Calculated properties

[r²SCAN+D3(BJ)] monoclinic Nb-Ga compound Nb₅Ga (P2/m), [100] axis strained uniaxially by +1.5%: atomic volume = 17.3 Å³ per atom
[PBEsol+SOC] tetragonal Ti-Pd compound TiPd (P4/nmm): E_form = -0.53 eV per atom
[r²SCAN+D3(BJ)] trigonal TiMo₃S₆Te₂ (P3m1): atomic volume = 19.8 Å³ per atom
[HSE06] orthorhombic manganese iridium boride Mn₂IrB₂ (Cmmm): computed electronic band gap = 0.00 eV
[r²SCAN] rhombohedral manganese zirconium oxide MnZrO₃ (R3̄): atomic volume = 12.2 Å³ per atom
[r²SCAN] rhombohedral lithium indium telluride LiInTe₂ (R3̄m): atomic volume = 27.5 Å³ per atom
[MACE-MPA-0 (machine-learned potential)] orthorhombic CaMgAgAuZn (C222₁): shear modulus (VRH average) = 10.04 GPa, VRH-averaged elastic modulus E = 28.22 GPa, highest zone-center phonon frequency of the computed cell = 219.5 cm⁻¹, mixing enthalpy with respect to I4̄m2 CaMgAu₂Zn and I4̄m2 CaMgAg₂Zn = -4.552 meV/atom, VRH Poisson's ratio = 0.405, vL (polycrystal) = 3.077 km/s
[PET-OMat-S (machine-learned potential)] tetragonal rubidium sodium lithium sulfide Rb₂NaLiS₂ (P4̄m2) (remark: without LO-TO splitting): maximum zone-center phonon frequency (no LO-TO splitting) = 289 cm⁻¹